First-principles data

formula & system & functional & remark & result \\
\hline
AlN & aluminum-on-nitrogen antisite (Al_N), charge -2, atom: N with 4 Al at 1.83 to 1.94 Å, 3.3 Å from the defect & PBEsol ΔSCF on r2SCAN geometries & such values missed their lab check & N 1s binding energy shift with respect to the pristine bulk -1.26 eV \\
CHC adsorbed on IrSi(011) with Si termination (axes b < a < c) & surface cell area 1.57 nm² & rev-vdW-DF2 & - & work function at an adsorbate density of 0.6 nm⁻² 4.80 eV; q_Bader per adsorbate (average, 0.6 nm⁻²) -1.63 e; work function at an adsorbate density of 2.5 nm⁻² 4.33 eV; q_Bader per adsorbate (average, 2.5 nm⁻²) -1.69 e; work function at an adsorbate density of 10.2 nm⁻² 3.65 eV; q_Bader per adsorbate (average, 10.2 nm⁻²) -0.55 e \\
amorphous Al2O3 with 7.2 OH per 100 Å² of surface & reaction MeSH → SMe* + H* (by S-H scission; MeSH = methanethiol), 1.11 nm² supercell & rev-vdW-DF2//r2SCAN+rVV10 & r2SCAN+rVV10 missed its lab check on barriers; one patch of a glass that a learned potential made; the slab has a lower form & activation barrier from the adsorbed state 0.76 eV; ΔETS (vs. separated reactants) 0.02 eV \\
gas-phase dissociative electron attachment e⁻ + Ru(acac)2(CO)2 → Ru(acac)(CO)2⁻ + acac & acac: acetylacetonato & r2SCAN-D4//ωB97X-D3(BJ) & not checked against measurements & minimum energy thermochemically required for the reaction at 0 K 1.29 eV \\